NH₄TiOF₃ [Pma2, #28] by r²SCAN+rVV10 => abs(CQ) for Ti 54.1 MHz, highest Ti NQR frequency 10.5 MHz, electric field gradient Vzz at O -1.17 ×10²¹ V/m², ηQ(O) 0.03, abs(CQ) for O 0.727 MHz, highest O NQR frequency 0.218 MHz
KAuO [I4/mmm] by r2SCAN meta-GGA => average electron effective mass 0.58 m0
NiIrCuSn [F-43m, #216] by r2SCAN meta-GGA => Ni 3d orbital occupancy per atom 9.0, nickel 3d band centre (filled states only, Fermi level at zero) -1.76 eV, Ir 5d orbital occupancy per atom 8.3, iridium 5d band centre (filled states only, Fermi level at zero) -3.08 eV, Cu 3d orbital occupancy per atom 9.7, copper 3d band centre (filled states only, Fermi level at zero) -2.89 eV
ordered Hf₁.₅Zr₀.₅Mn [P4/mmm, #123] by r2SCAN meta-GGA => absorptive part of the interband relative permittivity at 3 eV 12, absorptive part of the interband relative permittivity at 5 eV 8.8
Al₄SnS₇ [Pmn2₁, #31] by r2SCAN meta-GGA => electron effective mass along c 0.59 m0, b-axis electron effective mass 1.9 m0, electron effective mass along [100] 4.4 m0
Ca₂AgAl₇ [P4mm, #99] by r2SCAN meta-GGA => CIE 1976 lightness 83, CIELAB a* (+ red, − green) 2, CIE 1976 b* coordinate -2, C*ab 3
HfNbGeC [P-3m1, #164] by r2SCAN meta-GGA => Hf 5d orbital occupancy per atom 3.0, Nb 4d orbital occupancy per atom 4.1, niobium 4d band centre (filled states only, Fermi level at zero) -3.23 eV, Ge 4s orbital occupancy per atom 1.4, germanium 4s band centre (filled states only, Fermi level at zero) -8.84 eV, Ge 4p orbital occupancy per atom 2.8
Ca₃Co₄O₉ [P1, #1] by HSE06 hybrid DFT => theoretical Eg 2.92 eV